Calculated properties

At the PBEsol level, Fe3SnGe (space group R-3m) (remark: without LO-TO splitting) shows a top optical phonon of 301 cm-1.

According to PBEsol, AlZn₂AgSc₄ (space group R-3m) (remark: without LO-TO splitting) has a top optical phonon of 296 cm-1.

According to r²SCAN, AlFeMnMo (space group F-43m) (remark: without LO-TO splitting) has a top optical phonon of 364 cm-1.

According to PET-OMAD-S+D3(BJ) (machine-learned potential), SnZrHf₂S₈ (space group Pm) (remark: without LO-TO splitting) has a top optical phonon of 335 cm-1.

According to PBEsol, RuY₆Sb₂ (space group P-62m) (remark: without LO-TO splitting) has a top optical phonon of 191 cm-1.

According to PBEsol, ScHfZr2 (space group Pnma) (remark: without LO-TO splitting) has a top optical phonon of 218 cm-1.

At the PBEsol level, MgPb3S3Se (space group Cm) (remark: without LO-TO splitting) shows a top optical phonon of 237 cm-1.

According to PBEsol, TiZr₂C₂ (space group C2/m) (remark: without LO-TO splitting) has a top optical phonon of 623 cm-1.

According to PBEsol, AlFe₃Ge (space group R-3m) (remark: without LO-TO splitting) has a top optical phonon of 389 cm-1.

At the PBEsol level, IrKS₂ (space group P-3m1) (remark: without LO-TO splitting) shows a top optical phonon of 344 cm-1.

According to SevenNet-l3i5 (machine-learned potential), CoFeMnV (space group F-43m) (remark: without LO-TO splitting) has a top optical phonon of 187 cm-1.

According to PBEsol, AlHgSCl (space group P3m1) (remark: doubtful: it relaxed to a cell whose proportions differ from the given one's by over 8%; without LO-TO splitting) has a top optical phonon of 590 cm-1.

At the PBEsol level, PtCa₂O₄ (space group Pbam) (remark: without LO-TO splitting) shows a top optical phonon of 591 cm-1.

At the MACE-MPA-0+D3(BJ) (machine-learned potential) level, BiSrCs (space group P4/nmm) (remark: without LO-TO splitting) shows a top optical phonon of 114 cm-1.

At the PET-OMat-S (machine-learned potential) level, NiCo₂ (space group I4/mmm) (remark: without LO-TO splitting) shows a top optical phonon of 261 cm-1.

According to PET-MAD-S 1.6 (machine-learned potential), PbFrSb (space group C2/m) (remark: without LO-TO splitting) has a top optical phonon of 127 cm-1.

According to PBEsol, Ni₃Ge₂ (space group Pmma) (remark: without LO-TO splitting) has a top optical phonon of 334 cm-1.

At the PET-MAD-S 1.6 (machine-learned potential) level, ScPtIn2 (space group Cmcm) (remark: without LO-TO splitting) shows a top optical phonon of 183 cm-1.

At the PBEsol level, Mg₃Si₂ (space group P4₃2₁2) (remark: without LO-TO splitting) shows a top optical phonon of 378 cm-1.

At the MEAM (force field) level, Cu₂Co (space group P2/m) (remark: without LO-TO splitting) shows a top optical phonon of 232 cm-1.

At the PET-OMat-S (machine-learned potential) level, HfCoNiIn (space group F-43m) (remark: without LO-TO splitting) shows a top optical phonon of 193 cm-1.

At the MACE-MPA-0 (machine-learned potential) level, Zn₅Ag₄Pd (space group P4/mmm) (remark: without LO-TO splitting) shows a top optical phonon of 149 cm-1.

At the PBEsol level, Sn₂Pb₃Se₄Te (space group R3m) (remark: without LO-TO splitting) shows a top optical phonon of 150 cm-1.

According to MACE-MPA-0 (machine-learned potential), NiCoZr₂Sb₂ (space group I-42d) (remark: without LO-TO splitting) has a top optical phonon of 255 cm-1.